DFT results

Q: What does r2SCAN ΔSCF on r2SCAN+rVV10 geometries give for an F atom (in CF2O; bonded to C; one of 2 alike) of reacted COF2 (turned into CHF2O2 (with OH from the slab, on Si)) on α-cristobalite SiO₂(101) surface with 4.9 single silanol groups per nm² (coverage 0.61 per nm²) (remark: not checked against measurements; other products may be lower)?
A: The F 1s binding energy minus that of F bonded to C in gaseous COF₂ is -2.56 eV, the F 1s initial-state shift vs. C-bound F in COF₂(g) is -1.41 eV and the F 1s BE shift due to final-state effects, referenced to F bound to C in COF₂ vapor is -1.15 eV.

Task: estimate the PBEsol ΔSCF on r2SCAN+rVV10 geometries result for an F atom (bonded to Al of the surface) of reacted CF2 (split into CF (on Al and O) and F (on Al)) on clean (0001)-oriented α-Al₂O₃ surface (coverage 0.73 per nm²) (remark: not checked against measurements; other products may be lower).
Answer: F 1s binding energy minus that of F bonded to C in gaseous CF₂ -5.83 eV

Q: What does r2SCAN ΔSCF on r2SCAN+rVV10 geometries give for an F atom (bonded to S; one of 5 alike) of intact adsorbed SF6 on bare monoclinic HfO2(-111) (coverage 0.76 per nm²) (remark: not checked against measurements; less sure, as electrons probably drifted into a level that the hole pulls down)?
A: The F 1s binding energy minus that of F bonded to S in gaseous SF₆ is -0.47 eV and the F 1s BE shift due to final-state effects, referenced to F bound to S in SF₆ vapor is -1.25 eV.